Computed values

ordered SiAs₀.₅P₀.₅, freestanding sheet / DFT (PBE) (remark: doubtful) / ionization potential 5.64 eV
(010) TaWSi₄ surface in Cmmm, orthorhombic, 12.0-Å-thick slab / DFT (PBEsol) / surface formation energy 2.49 J m-2
Ga2AlN2P in Cm, As substituting for P (site 1 of 2), 1 in 6 / DFT (PBE) / cell length a 12.84 Å / b-axis length 3.408 Å / unit cell dimension c 8.162 Å / average nearest-neighbor distance at the 4-coordinate dopant site 2.335 Å / ΔV_atom/V_atom 0.841 %
(112̄0) ordered Mg₀.₅Cd₀.₅S surface in R3m, rhombohedral, 8.1-Å-thick slab / DFT-LDA / ionization potential 6.37 eV
FeSe (ferrous selenide) in P4/nmm, tetragonal / LAK (remark: doubtful: a missing or small moment may come from starting with too little spin, or none) / electronic DOS in a window of about ±0.4 eV centered on the Fermi energy 0.730 states/eV per atom
(112̄0) TaSiC₂ surface in R3m, rhombohedral, 8.0-Å-thick slab / DFT (PBE) (remark: doubtful: it includes the strain energy of another functional's geometry) / surface formation energy 1.91 J m-2
(100) FeCo₂Ni surface in I4̄m2, tetragonal, 5.2-Å-thick slab / PET-OMat-S (machine-learned potential) / surface formation energy 2.55 J m-2
Si₆CN₇ in Pm, monoclinic, dopants close together / r2SCAN meta-GGA / calculated largest gap near E_F 2.424 eV / calculated ε(lowest unoccupied) − ε(highest occupied) 1.260 eV
TaW₂ in Fmmm, orthorhombic / PET-OMat-S (machine-learned potential) / V/N 16.8 A^3/atom
(010) BaGa₂As₂ surface in P2₁/c, monoclinic, 15.2-Å-thick slab / PET-MAD-S 1.6+D3(BJ) (machine-learned potential) / surface formation energy 1.01 J m-2
HfTiMo₂Si₄ in C2/m, monoclinic / PET-OMat-S (machine-learned potential) / V/N 15.5 A^3/atom
Zr2TiGeO8 in Pmmm, F substituting for O (next to 2 Ge and 1 Zr), 1 in 24 / DFT (PBE) (remark: doubtful) / net μ_spin per cell 0.132 Bohr magnetons / largest atomic spin magnetic moment 0.042 Bohr magnetons
WTi₃Si₃Ge in Pm, monoclinic / r²SCAN+rVV10 / electronic DOS in a window of about ±0.4 eV centered on the Fermi energy 0.498 states/eV per atom
InCl (indium monochloride) in P2₁/m, monoclinic / DFT (PBE) / highest Γ-point phonon frequency of the simulation cell 121.7 cm^-1
LuHf2Zr in P-6m2, (11-20) surface, 8.1 Å film / DFT (PBEsol) / work function φ 3.16 eV
(101) PtCuAl₄ surface in P4/mmm, tetragonal, 6.7-Å-thick slab / DFT (PBE) / work function φ 4.13 eV
BaCu2As2 in I4/mmm, (101) surface, 11.8 Å film / DFT (PBE) / calculated E_gap 0.00 eV
Si₈GeCSn₆ in Amm2, orthorhombic / PET-MAD-S 1.6 (machine-learned potential) / V/N 23.6 A^3/atom
Pb₃Se₂Te in C2/m, monoclinic / DFT (PBE) / minimum interatomic distance 3.087 Å
ScAl₃O₆ in R3, rhombohedral, substitutional zirconium impurity at the scandium site (Zr_Sc), 1 in every 4 substituted / mBJ / net μ_spin per cell 1 Bohr magnetons / largest atomic spin magnetic moment 0.704 Bohr magnetons
ordered Hf₀.₅Zr₀.₅O₂ in C2/m, monoclinic, freestanding sheet, 2 layers thick / rev-vdW-DF2 / electron affinity (EA) 3.74 eV
WC-type tantalum(IV) carbide in P6̄m2, hexagonal / MACE-MPA-0 (machine-learned potential) / formation enthalpy -0.27 eV/atom; vs measured: TaC (NaCl type, Fm-3m): formation enthalpy -34.2 kcal/mol, or -0.742 eV/atom (298 K)
ordered Si₀.₅Ge₀.₂₅Sn₀.₂₅ in P3m1, trigonal, substitutional bismuth impurity at the tin site (Bi_Sn), 1 in every 9 substituted / DFT (PBE) / energy of substitution 0.88 eV
ordered In₀.₂₅Ga₀.₇₅Sb in Amm2, orthorhombic / RPBE / calculated ε(lowest unoccupied) − ε(highest occupied) 0.049 eV